{"formula": "acetylacetone (enol) adsorbed on amorphous SiO2 with 4.1 Si-CH3 per nm²", "case": "coverage 0.69 per nm², intact", "xc": "ωB97M-V//r2SCAN+rVV10", "remark": "not checked against measurements; one small patch, and a learned potential made the glass; at best metastable, as a reacted form is lower in r2SCAN+rVV10", "adsorption energy (negative if bound) [eV]": -0.79}
{"formula": "Ru(acac)3 adsorbed on H-precovered Ru(0001) (5.0 H/nm²)", "case": "1.59 nm² cell, acac: acetylacetonate", "xc": "rev-vdW-DF2", "remark": "this method missed its lab check on clean surfaces; the search may have missed a lower arrangement of the layer", "adsorption energy (negative if bound) [eV]": -2.94, "change in adsorption energy from the clean surface (positive if weaker) [eV]": 0.21}